DFT results

RbGaH3 [P2_1/c, No. 14] was studied in r2SCANh, where its magnetization M equals 0.00 μB per atom.

Cs3LuAs2 [Ibam, No. 72] was studied in r2SCAN, where its magnetization M equals 0.00 μB per atom.

Within r2SCAN+rVV10, DyScS3 [Pnma] (remark: 4f moments left out) is found to have a magnetization M of 0.00 μB per atom.

Cs2ZnSnSe4 [I-42m, No. 121] was studied in r2SCAN+rVV10, where its magnetization M equals 0.00 μB per atom.

Within r2SCAN, La4Ta11VO36 [P1] is found to have a magnetization M of 0.00 μB per atom.

fcc Na was studied in r2SCAN+rVV10, where its magnetization M equals 0.00 μB per atom.

Within r2SCAN+rVV10, NaAgF4 [Cmc21] is found to have a magnetization M of 0.00 μB per atom.

Within r2SCAN, Co9Ge2Si [Immm] is found to have a magnetization M of 1.14 μB per atom.

ZnBeTe2 [P-4m2, No. 115] was studied in r2SCAN, where its magnetization M equals 0.00 μB per atom.

Within r2SCAN, CsSrRu4As4 [Cmmm, No. 65] is found to have a magnetization M of 0.00 μB per atom.

Within r2SCAN, KPb2BiSe2S2 [R-3m, No. 166] is found to have a magnetization M of 0.00 μB per atom.

Zn2Mo3O8 [P6_3mc, No. 186] was studied in r2SCAN+U+rVV10, where its magnetization M equals 0.00 μB per atom.